formula  space group  case  functional  remark  result
WTaGe₂Si₂  -  (100)-cut slab, ~8 Å thick, indexed on the ordered crystal's axes, outermost Ge replaced by Pt  rev-vdW-DF2  -  mean density of states in a window of roughly ±0.2 eV centred on E_F 0.670 states/eV per atom
Mg₂PCl(112̄0) surface  P3m1  9.9 Å thick layer  TPSS  doubtful: it includes the strain energy of another functional's geometry  surface energy σ 0.62 J m-2
molybdenum manganese silicide (MoMn₂Si)  Fm3̄m  neutral Si vacancy, supercell size: 32 atoms  PBEsol  -  total magnetic moment per cell 3.757 μB; largest single-site spin moment (m_max) 0.369 μB
HfTi₂CN₂  Immm  Bi-for-Ti substitution, 25% Bi doping  r2SCAN  -  lattice constant a 3.218 angstrom; lattice parameter b 4.557 angstrom; c 9.595 angstrom; average distance from the impurity site to the 6 nearest atoms 2.410 angstrom; atomic volume change ΔΩ/Ω_0 11.58 %